gaseous BiCl, name: bismuth monochloride by ωB97X-D3(BJ) -> Bi-Cl distance 2.420 Å